First-principles data

Formula & Symmetry & Method & Remark & Volume per atom [Å3/atom] \\
\hline
tetragonal CdNi₂Pt₃ & P4/mmm, No. 123 & r2SCAN & doubtful & 14.4 \\